Calculated properties

Q: What does PBEsol on HSE06 geometries give for Ca at the Zr position in monoclinic ZrO2 (charge -1, spin 1/2, about C1 symmetry, nucleus: Zr with 7 O at 2.05 to 2.24 Å, 2.22 Å from the atom with the most spin) (remark: this charge is never the stable one; the isotropic part is numerically unsure by about 3 MHz; the isotropic part lacks core polarization)?
A: The isotropic component of the ⁹¹Zr hyperfine tensor is 7.23 MHz.

Q: What does r²SCAN on HSE06 geometries give for Ta at the Hf position adjacent to an O-site vacancy in ordered Hf0.5Zr0.5O2 (space group Pc, monoclinic) (polar orthorhombic phase, Hf and Zr in alternate (001) planes, charge 0, spin 1/2, on the O site with 2 Hf and 2 Zr at a mean 2.19 Å, about C1 symmetry, nucleus: Zr with 6 O at 2.07 to 2.36 Å, 3.27 Å from the atom with the most spin) (remark: hardly checked against measurements for such a metal; the isotropic part is numerically unsure by about 3 MHz; the isotropic part lacks core polarization; in a test radical the isotropic part was over 25% off the all-electron value)?
A: The isotropic component of the ⁹¹Zr hyperfine tensor is 12.1 MHz.